Calculated properties

r2SCAN+rVV10 run on TiOBr2 (space group Imm2, #44) finished: density = 4.24 g/cm³, energy above competing phases = 98 meV/atom, cohesive energy = 4.69 eV/atom [experiment: TiOBr2 (phase not stated): density 3.42 g/cm³ (293 K)]
r2SCAN+rVV10 run on Li-Nb-Ni-Bi compound LiNbNi2Bi2 (space group I-42d, #122) finished: density = 9.56 g/cm³, cohesive energy = 4.13 eV/atom
r2SCAN meta-GGA run on K-Ba-Mg-Pt compound K3BaMgPt (space group P4/nmm, #129) finished: density = 2.57 g/cm³, cohesive energy = 2.35 eV/atom, states at Fermi level = 0.572 per eV per atom
r2SCAN+rVV10 run on K4Si3B3O12Cl (space group P-43n, #218) finished: density = 2.60 g/cm³, energy above competing phases = 85 meV/atom, cohesive energy = 5.81 eV/atom
r2SCAN meta-GGA run on Cs3H(SH)2 (space group C2) finished: density = 3.47 g/cm³, energy above competing phases = 71 meV/atom, cohesive energy = 2.61 eV/atom
r2SCAN+U run on lithium iron fluoride Li3FeF6 (space group Fm-3m, #225) finished: density = 2.82 g/cm³, energy above competing phases = 205 meV/atom
r2SCAN meta-GGA run on Ga2CsGe3SiTe2 (space group Amm2, #38) finished: density = 5.04 g/cm³, cohesive energy = 3.36 eV/atom, states at Fermi level = 0.186 per eV per atom
r2SCAN meta-GGA run on copper cadmium bromide Cu2CdBr4 (space group I-4, #82) finished: density = 4.87 g/cm³, energy above competing phases = 51 meV/atom, cohesive energy = 2.65 eV/atom